At the r²SCAN+rVV10 level, Ca₄O₂F₆ (space group C2/m) shows a shear modulus of 45 GPa and a Young's modulus of 117 GPa. According to DFT-r2SCAN, Ti₂YLaO₅S₂ (space group I4mm) has a shear modulus of 63 GPa and a Young's modulus of 162 GPa. According to r²SCAN+rVV10, pyrite-type CdS2 (space group Pa-3) has a shear modulus of 28 GPa and a Young's modulus of 73 GPa. At the DFT-r2SCAN level, CdMg₄S₅ (space group P3m1) shows a shear modulus of 20 GPa and a Young's modulus of 54 GPa. At the DFT-r2SCAN level, LuYO2(O2) (space group Cm) shows a shear modulus of 69 GPa and a Young's modulus of 181 GPa. According to r²SCAN+U, Mg4FeO5 (space group I4/m) has a shear modulus of 118 GPa and a Young's modulus of 286 GPa. According to DFT-r2SCAN, Sc₂Sb (space group P4/nmm) has a shear modulus of 47 GPa and a Young's modulus of 117 GPa. According to DFT-r2SCAN, VInZnO₄F₂ (space group Pna2₁) has a shear modulus of 42 GPa and a Young's modulus of 107 GPa.